Task: estimate the HLE17 result for CaZrFe4Si4 (space group P4/mmm).
Answer: mean density of states in a window of roughly ±0.4 eV centred on E_F 0.828 states/eV per atom, spin polarization P close to the Fermi level -40.92 % and maximum local spin moment 1.873 μB